Q: What does optB88-vdW//r2SCAN+rVV10 give for the reaction Mo(CO)3(cht·H)* + H2 → MoH(CO)3(cht·H)* + H* (with that H on an atom that held the fragment) on methylated amorphous SiO2 (a model of SiOCH), with 2.8 Si-CH3 and 1.4 OH per nm², carrying the product of O-H* + Mo(cht)(CO)3 → O-Mo(CO)3(cht·H)* (1.45 nm² cell) (remark: not checked against measurements; a product has no bond to the surface, and might desorb; one patch of a glass that a learned potential made; other bonds change too; the precursor's own reaction is doubtful; the slab may have a lower form)?
A: The energy of the adsorbed products relative to the separated reactants is 0.29 eV.

Q: What does transition-state theory on HSE06-D3(BJ)//r2SCAN+rVV10 give for the reaction O-[C3H9Si]* + HfCl4 → O-HfCl3* + [C3H9Si]Cl at a full inhibitor layer of (dimethylamino)trimethylsilane (bound by SiMe3(NMe2) + H* → SiC3H9* + C2H7N; 3.1 per nm²), less one molecule per cell, on OH-terminated monoclinic HfO2(-111) (2.3 terminal and 2.3 bridging OH nm⁻²) (1.31 nm² cell, gas at 10 Pa) (remark: not checked against measurements; the reference layer relaxed to a lower form; with estimated vibrations)?
A: The log10 of the net turnover frequency in s⁻¹ at 150 °C, neglecting competing reactions is -4.9, the log10 of the net turnover frequency in s⁻¹ at 250 °C, neglecting competing reactions is -1.4 and the log10 of the net turnover frequency in s⁻¹ at 350 °C, neglecting competing reactions is 0.9.

Q: What does optB88-vdW//r2SCAN+rVV10 give for the reaction CoCp2 → C10H9Co* + H* (by C-H scission; CoCp2 = bis(cyclopentadienyl)cobalt) at a full inhibitor layer of acetylacetone (enol) (bound by Hacac → C5H7O2* + ½ H2; 2.5 per nm²) on Ru(0001) (clean surface) (1.57 nm² cell) (remark: not checked against measurements; the inhibitors move aside, over an unknown barrier)?
A: The energy of the adsorbed products relative to the separated reactants is -0.56 eV.

Q: What does RPBE//r2SCAN+rVV10 give for the reaction C2F3O* + H2 → C2HF3O + H* at a full inhibitor layer of CF3COOH (bound by CF3COOH → C2OF3* + O* + ½ H2; 3.4 per nm²) on bare W(110) (1.48 nm² cell) (remark: r2SCAN+rVV10 missed its lab check on layers' densities and losses)?
A: The activation barrier relative to the adsorbed state is 0.05 eV, the TS energy relative to separated reactants is 0.32 eV, the maximum barrier from a local minimum on the reaction path is 1.03 eV, the energy of the adsorbed products relative to the separated reactants is -0.11 eV, the overall reaction energy, separated reactants to separated products is 0.50 eV and the by-product desorption energy is 0.61 eV.

Task: estimate the RPBE//r2SCAN+rVV10 result for the reaction MoOF3* + H2 → MoHF3(OH)* on TiN(111), with a full layer of O in the places of the next N, and H on one O in three, carrying the product of O-H* + MoOF4 → O-MoOF3* + HF (0.93 nm² cell) (remark: not checked against measurements).
Answer: activation barrier relative to the adsorbed state 1.89 eV, TS energy relative to separated reactants 1.87 eV and ΔE_rxn (separated reactants → adsorbed products, surface annealed) 1.06 eV

Task: estimate the transition-state theory on r2SCAN+rVV10 result for bis(ethylcyclopentadienyl)ruthenium adsorbed on a full inhibitor layer of butanoic acid (bound by nPrCOOH → C4H7O2* + ½ H2; 6.1 per nm²) on Cu(111) (clean surface) (1.48 nm² cell, gas at 10 Pa) (remark: not checked against measurements; with estimated vibrations).
Answer: log10(θ) at adsorption-desorption equilibrium for the intact molecule, 250 °C, reactions ignored -10.2